According to r2SCAN on HSE06 geometries, manganese on the gallium site paired with magnesium on the gallium site in hexagonal GaN (charge 0, spin 3/2, about Cs symmetry, nucleus: Ga with 4 N at 1.90 to 2.01 Å, 3.23 Å from the atom with the most spin, mean of 2 alike) (remark: the isotropic part lacks core polarization; in a test radical the isotropic part was over 25% off the all-electron value) has a ⁶⁹Ga isotropic hyperfine coupling of 30.1 MHz and a ⁶⁹Ga anisotropic hyperfine parameter b (A∥ = a + 2b) of 1.68 MHz. According to DD-PBE0 on HSE06 geometries, lead on the gallium site in beta-Ga<sub>2</sub>O<sub>3</sub> (charge 0, spin 1/2, on the Ga site with 6 O at a mean 2.00 Å, about Cs symmetry, nucleus: Ga with 6 O at 1.92 to 2.10 Å, 5.49 Å from the atom with the most spin, mean of 2 alike) (remark: this charge is never the stable one; the isotropic part lacks core polarization) has a ⁶⁹Ga isotropic hyperfine coupling of 13.4 MHz and a ⁶⁹Ga anisotropic hyperfine parameter b (A∥ = a + 2b) of 0.18 MHz.